Simulation summary

When gaseous PHBr2 (name: dibromophosphine) is calculated with G0W0@ωB97X-D3(BJ)//ωB97X-D3(BJ) (remark: not checked against measurements), the binding energy of occupied level 8 (counted from the highest, with levels of like energy grouped) is 24.5 eV and the binding energy of occupied level 9 (counted from the highest, with levels of like energy grouped) is 25.6 eV.
We ran G0W0@ωB97X-D3(BJ)//ωB97X-D3(BJ) on gaseous SnFI3 (name: fluorotriiodotin) (remark: not checked against measurements) and found that its binding energy of occupied level 8 (counted from the highest, with levels of like energy grouped) is 21.7 eV, its binding energy of occupied level 9 (counted from the highest, with levels of like energy grouped) is 22.4 eV and its binding energy of occupied level 10 (counted from the highest, with levels of like energy grouped) is 35.3 eV.
When gaseous OBr2 (name: oxygen dibromide) is calculated with G0W0@ωB97X-D3(BJ)//ωB97X-D3(BJ) (remark: not checked against measurements), the binding energy of occupied level 8 (counted from the highest, with levels of like energy grouped) is 23.6 eV, the binding energy of occupied level 9 (counted from the highest, with levels of like energy grouped) is 25.6 eV and the binding energy of occupied level 10 (counted from the highest, with levels of like energy grouped) is 32.2 eV.
We ran G0W0@ωB97X-D3(BJ)//ωB97X-D3(BJ) on gaseous In(acac)3 (name: tris(acetylacetonato)indium) (remark: not checked against measurements) and found that its binding energy of occupied level 8 (counted from the highest, with levels of like energy grouped) is 13.4 eV, its binding energy of occupied level 9 (counted from the highest, with levels of like energy grouped) is 13.5 eV, its binding energy of occupied level 10 (counted from the highest, with levels of like energy grouped) is 14.1 eV, its binding energy of occupied level 11 (counted from the highest, with levels of like energy grouped) is 14.2 eV, its binding energy of occupied level 12 (counted from the highest, with levels of like energy grouped) is 14.3 eV and its binding energy of occupied level 13 (counted from the highest, with levels of like energy grouped) is 14.5 eV.
We ran G0W0@ωB97X-D3(BJ)//ωB97X-D3(BJ) on gaseous AlMe3(py) (name: trimethyl(pyridine)aluminium) (remark: not checked against measurements) and found that its binding energy of occupied level 8 (counted from the highest, with levels of like energy grouped) is 14.0 eV, its binding energy of occupied level 9 (counted from the highest, with levels of like energy grouped) is 14.8 eV, its binding energy of occupied level 10 (counted from the highest, with levels of like energy grouped) is 15.7 eV, its binding energy of occupied level 11 (counted from the highest, with levels of like energy grouped) is 17.1 eV, its binding energy of occupied level 12 (counted from the highest, with levels of like energy grouped) is 17.2 eV and its binding energy of occupied level 13 (counted from the highest, with levels of like energy grouped) is 18.8 eV.
When gaseous SiH3Et (name: ethylsilane) is calculated with G0W0@ωB97X-D3(BJ)//ωB97X-D3(BJ) (remark: not checked against measurements), the binding energy of occupied level 8 (counted from the highest, with levels of like energy grouped) is 20.8 eV and the binding energy of occupied level 9 (counted from the highest, with levels of like energy grouped) is 24.4 eV.
We ran G0W0@ωB97X-D3(BJ)//ωB97X-D3(BJ) on gaseous Si(NCO)4 (name: tetrakis(isocyanato)silane) (remark: not checked against measurements) and found that its binding energy of occupied level 8 (counted from the highest, with levels of like energy grouped) is 23.1 eV, its binding energy of occupied level 9 (counted from the highest, with levels of like energy grouped) is 29.8 eV and its binding energy of occupied level 10 (counted from the highest, with levels of like energy grouped) is 34.7 eV.
When gaseous BCl(OH)2 (name: chlorodihydroxyborane) is calculated with G0W0@ωB97X-D3(BJ)//ωB97X-D3(BJ) (remark: not checked against measurements), the binding energy of occupied level 8 (counted from the highest, with levels of like energy grouped) is 20.7 eV, the binding energy of occupied level 9 (counted from the highest, with levels of like energy grouped) is 25.8 eV, the binding energy of occupied level 10 (counted from the highest, with levels of like energy grouped) is 32.5 eV and the binding energy of occupied level 11 (counted from the highest, with levels of like energy grouped) is 33.2 eV.
When gaseous TeO2F2 (name: difluorodioxotellurium) is calculated with G0W0@ωB97X-D3(BJ)//ωB97X-D3(BJ) (remark: not checked against measurements), the binding energy of occupied level 8 (counted from the highest, with levels of like energy grouped) is 18.9 eV, the binding energy of occupied level 9 (counted from the highest, with levels of like energy grouped) is 22.0 eV, the binding energy of occupied level 10 (counted from the highest, with levels of like energy grouped) is 30.4 eV, the binding energy of occupied level 11 (counted from the highest, with levels of like energy grouped) is 31.6 eV, the binding energy of occupied level 12 (counted from the highest, with levels of like energy grouped) is 38.3 eV and the binding energy of occupied level 13 (counted from the highest, with levels of like energy grouped) is 39.0 eV.
When gaseous [AlF3]2 (name: aluminium trifluoride dimer) is calculated with G0W0@ωB97X-D3(BJ)//ωB97X-D3(BJ) (remark: not checked against measurements), the binding energy of occupied level 8 (counted from the highest, with levels of like energy grouped) is 20.7 eV, the binding energy of occupied level 9 (counted from the highest, with levels of like energy grouped) is 37.2 eV, the binding energy of occupied level 10 (counted from the highest, with levels of like energy grouped) is 39.3 eV and the binding energy of occupied level 11 (counted from the highest, with levels of like energy grouped) is 40.2 eV.
When gaseous MgCpCl (name: chloro(cyclopentadienyl)magnesium) is calculated with G0W0@ωB97X-D3(BJ)//ωB97X-D3(BJ) (remark: not checked against measurements), the binding energy of occupied level 8 (counted from the highest, with levels of like energy grouped) is 18.5 eV, the binding energy of occupied level 9 (counted from the highest, with levels of like energy grouped) is 23.0 eV, the binding energy of occupied level 10 (counted from the highest, with levels of like energy grouped) is 23.6 eV and the binding energy of occupied level 11 (counted from the highest, with levels of like energy grouped) is 27.5 eV.
When gaseous GaMe2(SiCl3) (name: dimethyl(trichlorosilyl)gallium) is calculated with G0W0@ωB97X-D3(BJ)//ωB97X-D3(BJ) (remark: not checked against measurements), the binding energy of occupied level 8 (counted from the highest, with levels of like energy grouped) is 14.3 eV, the binding energy of occupied level 9 (counted from the highest, with levels of like energy grouped) is 14.4 eV, the binding energy of occupied level 10 (counted from the highest, with levels of like energy grouped) is 14.7 eV, the binding energy of occupied level 11 (counted from the highest, with levels of like energy grouped) is 17.4 eV, the binding energy of occupied level 12 (counted from the highest, with levels of like energy grouped) is 22.3 eV and the binding energy of occupied level 13 (counted from the highest, with levels of like energy grouped) is 25.0 eV.